With rVV10, we obtain for ZrSeTe in C2/m a near-Fermi-level density of states (DOS, window half-width ≈ 0.2 eV) of 0.188 states/eV per atom, a Hill shear modulus of 19.91 GPa, a Hill-averaged Young's modulus of 48.90 GPa, a Poisson's ratio (Hill) of 0.228, a speed of sound (longitudinal, polycrystalline) of 3.157 km s⁻¹ and a polycrystalline shear wave velocity of 1.874 km s⁻¹.
With PBEsol0, we obtain for Ga4Al4Te3SeS4 in P3m1 (-4.5% uniaxial strain along [11-20], other dimensions held) a calculated direct band gap of 1.631 eV.
With PET-OMAD-S (machine-learned potential), we obtain for CsAuBr2I in I4/mmm a Hill shear modulus of 6.56 GPa, a Hill-averaged Young's modulus of 16.89 GPa, an elastic tensor component C11 of 29.41 GPa, an elastic tensor component C12 of 12.29 GPa, an elastic tensor component C13 of 0.53 GPa and an elastic tensor component C33 of 33.97 GPa.
Calculations on Hf8NiCo3 in P4/mmm (+2.25% biaxial strain in the (001) plane, other dimensions held) with DFT-PBEsol yield a near-Fermi-level density of states (DOS, window half-width ≈ 0.4 eV) of 1.065 states/eV per atom, a spin polarization around the Fermi energy of -9.69 %, a maximum atom-resolved spin moment of 0.634 Bohr magnetons, an energy difference ΔE with respect to the unstrained lattice of 17.27 meV per atom and a mean in-plane stress (negative in compression) of 7.009 GPa.
Calculations on YLuSc2O6 in P-3m1 with DFT-PBEsol yield an enthalpy of formation of -3.6 eV atom⁻¹.
With DFT-r2SCAN, we obtain for ScTaRu in Pmmm (on the lattice of HfScRu) a mean NN distance of 2.845 angstrom and a Ta-site bond distance averaged over the first neighbor shell of 3.003 angstrom.
With MACE-MPA-0 (machine-learned potential), we obtain for Hf2ZrTaO8 in Pmm2 an average volume per atom of 21 A^3/atom.
With DFT-PBEsol, we obtain for TaPtSe4 in P2/m a near-Fermi-level density of states (DOS, window half-width ≈ 0.2 eV) of 0.515 states/eV per atom.
Calculations on Rb3PoF in Pm-3m with PET-MAD-S 1.6 (machine-learned potential) yield an enthalpy of formation of -1.9 eV atom⁻¹.
Calculations on Cd8SSe7 in P3m1 with SCAN yield a calculated direct band gap of 0.979 eV.
With DFT-r2SCAN, we obtain for UIr3B2 in P6/mmm (+1.5% uniaxial strain along [0001], other dimensions held) a calculated band gap of 0.0 eV. In the lab, unstrained UIr3B2 (phase not stated) shows a band gap of 0 eV (a metal, no gap).
With DFT-r2SCAN, we obtain for NiGe2 in Cmce a near-Fermi-level density of states (DOS, window half-width ≈ 0.4 eV) of 0.353 states/eV per atom.